Al adatom on MnP-type NiSi(010), one per surface cell, surface unit cell of area 114 Å² by r2SCAN → mean Ni-Al nearest-neighbour distance for bonds between added atoms and the substrate 2.64 angstrom, mean Si-Al nearest-neighbour distance for bonds between added atoms and the substrate 2.56 angstrom